| Crystal | Symmetry | Theory | Remark | Mixing energy relative to BN and BP in the P63/mmc structure [meV/atom] |
|---|---|---|---|---|
| B6P5N | P-62m, hexagonal | rev-vdW-DF2 | doubtful: the cell and its end members may not have kept one structure | 145.5 |